SnSe₂ in Pa3̄ by DFT (LDA) (remark: doubtful) -> density of states N(E) averaged over approximately EF ± 0.4 eV 0.533 states/eV per atom
FeCo₃Pd in P1̄, +1.5% strain along the [010] axis, no transverse cell relaxation by DFT-r2SCAN -> density of states N(E) averaged over approximately EF ± 0.4 eV 0.799 states/eV per atom, spin polarisation of the electronic states near the Fermi level -68.65 %, largest atomic spin magnetic moment 2.991 μ_B
TiAl2 in I41/amd, +1% biaxial strain in the (001) plane by DFT-PBEsol -> density of states N(E) averaged over approximately EF ± 0.4 eV 0.461 states/eV per atom, E_strained − E_unstrained 2.235 meV/atom, average in-plane normal stress (+ tensile, − compressive) 2.335 GPa
Nb3MoAl4 in Fmm2 by DFT-HSE06 -> density of states N(E) averaged over approximately EF ± 0.4 eV 0.521 states/eV per atom
HfMoSn₂S₈ in C2/m by AM05 -> density of states N(E) averaged over approximately EF ± 0.4 eV 0.460 states/eV per atom
MoC in P6₃/mmc by BEEF-vdW -> density of states N(E) averaged over approximately EF ± 0.4 eV 0.382 states/eV per atom
Sc9Al3SO2 in P-3m1, on the lattice of Y9Al3SO2 by AM05 -> density of states N(E) averaged over approximately EF ± 0.4 eV 0.991 states/eV per atom
Rh₆SnPb in Cm by DFT-r2SCAN -> density of states N(E) averaged over approximately EF ± 0.4 eV 1.062 states/eV per atom, E − E(Cmmm ordering) -2.231 meV/atom